## FeCoPd4Ni5 [Cm]
HSE06 results
remark: doubtful: the cells may be in different spin or electronic states, so their differences needn't come from the stated change
volume: 13.2 Å³/atom

## Sr₄CaZn [P4/mmm]
PBEsol results
volume: 41.6 Å³/atom

## CoNi₆Sb [P4/mmm]
PET-OMat-S (machine-learned potential) results
volume: 11.9 Å³/atom

## ZrNi2Si6 [Immm]
SevenNet-l3i5 (machine-learned potential) results
remark: doubtful: it relaxed to a cell whose proportions differ from the given one's by over 8%
volume: 14.7 Å³/atom

## SrSn₂O₃ [Cmcm]
PBEsol results
volume: 18.5 Å³/atom

## Y4SnC2Bi [P-6m2]
PBEsol results
volume: 21.9 Å³/atom

## MgCd₃Zn₂Te₆ [Cm]
HSE06 results
volume: 32.9 Å³/atom

## SrMn₂Ge₂ [Fmmm]
PBEsol results
remark: doubtful: it relaxed to a cell whose proportions differ from the given one's by over 8%
volume: 18.1 Å³/atom

## HfPd8Al2 [Immm]
r2SCAN results
volume: 15.4 Å³/atom

## RbInP [C2/m]
r2SCAN+rVV10+SOC results
volume: 28.4 Å³/atom

## Sr₂VN₃ [C2/c]
PBEsol results
volume: 15.7 Å³/atom

## ScPt2In [Fm-3m]
PET-MAD-S 1.6 (machine-learned potential) results
volume: 17.5 Å³/atom

## LaNi3Zn2 [Cmcm]
PBEsol results
volume: 15.6 Å³/atom

## Hf₄Ni₄Al₂SbAs [I4̄]
PET-OMat-S (machine-learned potential) results
volume: 17.5 Å³/atom

## Hf3Ti2N5 [I4/mmm]
PET-OMAD-S (machine-learned potential) results
volume: 10.6 Å³/atom

## KAgReBr5Cl [P1]
MACE-MPA-0 (machine-learned potential) results
volume: 35.1 Å³/atom

## BaSrSn₄O₆ [Amm2]
SCAN results
volume: 19.6 Å³/atom

## MgHf₂C [R3m]
PBEsol results
volume: 17.8 Å³/atom

## V₂PdAg [C2/m]
PBEsol results
volume: 14.1 Å³/atom

## Au₄In₄Sn₃Bi [Pm]
PBEsol results
volume: 24.5 Å³/atom

## Fe3Co6Ni4Pd2 [Cm]
PBEsol results
volume: 11.2 Å³/atom

## Pt₄NiAl₅ [Cmmm]
r2SCAN results
volume: 13.9 Å³/atom

## Ti₆Bi₂N [P3̄m1]
PBEsol results
volume: 16.3 Å³/atom

## CaPdO₃ [Cmcm]
LDA results
volume: 10.7 Å³/atom